compound; system; functional; remark; work of cleaving inside the WSi2, leaving its interfacial layer attached [J/m²]
the coincidence interface of tetragonal WSi2(110) with Si-terminated 3C-SiC(111); matched at 4:9 surface cells, rotated by 0.2°, SiC strained by -1.7% and -2.5%; PBEsol; "not checked against measurements; an idealized interface"; 4.35